Computed values

| compound | symmetry | method | remark | formation energy [eV per atom] |
|---|---|---|---|---|
| Al$_2$MgTe$_4$ | #166 | BEEF-vdW | - | -0.5 |
| potassium hexafluoroplatinate(V) | #148 | OFR2 | doubtful: it includes the strain energy of another functional's geometry | -1.7 |
| Ag$_2$AlTi | #63 | PBEsol | - | -0.1 |
| Al$_4$GaSb$_5$ | #82 | r²SCAN | - | -0.3 |
| NiBa | #194 | LDA | doubtful: it includes the strain energy of another functional's geometry | 0.0 |
| LiAg$_9$ | #123 | AM05 | doubtful: it includes the strain energy of another functional's geometry | 0.0 |
| AlCuPt$_2$ | #123 | RPA@r²SCAN | - | -0.7 |
| PtBaSeO$_6$ | #149 | PBEsol | - | -1.3 |
| Fr2AgBiCl6 | Fm-3m | optB88-vdW | - | -1.6 |
| ScAlGe$_2$O$_7$ | #5 | LDA | doubtful: it includes the strain energy of another functional's geometry | -2.7 |
| Ag3Al5 | Cmm2 | PBEsol | - | 0.0 |
| Ca3Mg2Al | P4/mmm | optB88-vdW | doubtful: it includes the strain energy of another functional's geometry | -0.2 |